| crystal | symmetry | functional | remark | result |
|---|---|---|---|---|
| Ru-Pt compound RuPt | Pmma, No. 51 | PBEsol | - | density of states within about 0.4 eV of the Fermi level 1.457 states/eV per atom; highest zone-centre vibration of the computed cell 218.5 cm⁻¹ |
| Cu3Co3La3Ca2Li | C2, No. 5 | optB88-vdW | - | density of states within about 0.4 eV of the Fermi level 0.720 states/eV per atom |
| Ta3Nb2Mo | Cmmm | LDA | - | density of states within about 0.4 eV of the Fermi level 1.178 states/eV per atom |
| Mg-In-Sc-Cu compound MgIn2Sc3Cu6 | Immm, No. 71 | r2SCAN | - | density of states within about 0.4 eV of the Fermi level 0.452 states/eV per atom; highest zone-centre vibration of the computed cell 291.1 cm⁻¹; energy of mixing from MgScCu2 and InScCu2 in the Fm-3m structure 3.011 meV/atom |
| Ta-Ti-V-Cu compound TaTiVCu | Ama2, No. 40 | optB88-vdW | - | density of states within about 0.4 eV of the Fermi level 1.099 states/eV per atom; energy of mixing from Ti2VCu and Ta2VCu in the P42/mmc structure -24.76 meV/atom |
| Ti2As2TeSe | Imm2, No. 44 | BEEF-vdW | - | density of states within about 0.4 eV of the Fermi level 0.245 states/eV per atom; energy of mixing from TiAsTe and TiAsSe in the Immm structure 19.23 meV/atom |
| Zr3GaN (zirconium gallium nitride) | Cmcm, No. 63 | LDA | - | density of states within about 0.4 eV of the Fermi level 0.625 states/eV per atom |
| MoSnPb | Ima2 | mBEEF | - | density of states within about 0.4 eV of the Fermi level 0.490 states/eV per atom; energy of mixing from MoSn2 and MoPb2 in the I4/mcm structure 14.25 meV/atom |
| CaMgRh2O2 (calcium magnesium rhodium oxide) | Fmmm, No. 69 | PBEsol | - | density of states within about 0.4 eV of the Fermi level 0.690 states/eV per atom |
| VS2 (vanadium sulfide) | Pa-3, No. 205 | PBEsol | - | density of states within about 0.4 eV of the Fermi level 0.939 states/eV per atom; spin polarisation near the Fermi level 53.60 %; largest spin moment on one atom 1.376 μB |
| Ca-Rh-Sn compound CaRhSn | P4/nmm, No. 129 | HSE06 | - | density of states within about 0.4 eV of the Fermi level 0.474 states/eV per atom |
| LaPtGe | Fdd2 | r2SCAN | - | density of states within about 0.4 eV of the Fermi level 0.595 states/eV per atom; highest zone-centre vibration of the computed cell 226.3 cm⁻¹ |
| Ni-Ag-Au-In compound Ni3AgAu2In6 | R-3, No. 148 | HSE06 | - | density of states within about 0.4 eV of the Fermi level 0.366 states/eV per atom; highest zone-centre vibration of the computed cell 219.0 cm⁻¹; energy of mixing from NiAuIn2 and NiAgIn2 in the P-3m1 structure 2.062 meV/atom |
| Mo4Ag | P-1 | HISS | - | density of states within about 0.4 eV of the Fermi level 0.674 states/eV per atom |
| Si2GeC | C2/m, No. 12 | HSE06 | - | density of states within about 0.4 eV of the Fermi level 0.056 states/eV per atom; energy of mixing from SiGe and SiC in the C2/m structure 125.5 meV/atom |
| TaW2MoSi8 (tantalum tungsten molybdenum silicide) | Pmmm, No. 47 | HSE06 | - | density of states within about 0.4 eV of the Fermi level 0.170 states/eV per atom |
| La-Fe-Ru-Co compound La3FeRu2Co6 | C2/m, No. 12 | HSE12 | - | density of states within about 0.4 eV of the Fermi level 0.435 states/eV per atom; spin polarisation near the Fermi level -19.29 %; largest spin moment on one atom 3.176 μB; energy of mixing from LaRuCo2 and LaFeCo2 in the R-3m structure 1.323 meV/atom |
| Sr3Ca3Pt3AgAu2 | C2 | PBEsol | - | density of states within about 0.4 eV of the Fermi level 0.392 states/eV per atom; shear modulus (Hill average) 23.40 GPa; Young's modulus (Hill average) 61.20 GPa; highest zone-centre vibration of the computed cell 183.2 cm⁻¹; energy of mixing from SrCaPtAu and SrCaPtAg in the Amm2 structure -1.006 meV/atom; Poisson's ratio (Hill average) 0.307 |
| Co-Ti compound Co5Ti | Amm2, No. 38 | PBEsol | - | density of states within about 0.4 eV of the Fermi level 1.226 states/eV per atom; spin polarisation near the Fermi level -30.68 %; highest zone-centre vibration of the computed cell 301.6 cm⁻¹; largest spin moment on one atom 1.240 μB |
| Co-Ni-Al compound Co5NiAl2 | I4/mmm, No. 139 | PBEsol+SOC | - | density of states within about 0.4 eV of the Fermi level 1.345 states/eV per atom; largest spin moment on one atom 1.339 μB; largest orbital moment on one atom, in size 0.100 μB |
| Zr3Zn2In | P4/mmm | r2SCAN | - | density of states within about 0.4 eV of the Fermi level 0.781 states/eV per atom |
| YSc3Ag6 | Amm2 | PBEsol | - | density of states within about 0.4 eV of the Fermi level 0.699 states/eV per atom; highest zone-centre vibration of the computed cell 216.7 cm⁻¹; energy of mixing from Sc2Ag3 and Y2Ag3 in the I4/mmm structure 11.28 meV/atom |
| W2GeSi3 | P4/mmm, No. 123 | BEEF-vdW | - | density of states within about 0.4 eV of the Fermi level 0.180 states/eV per atom |
| Ru4NiPd3P4 (ruthenium nickel palladium phosphide) | P-43m, No. 215 | LDA | doubtful | density of states within about 0.4 eV of the Fermi level 0.525 states/eV per atom |